Hg2Be3S3Te2 (space group R3m, No. 160) | r2SCAN+D3(BJ)-ATM | formation energy: -0.46 eV per atom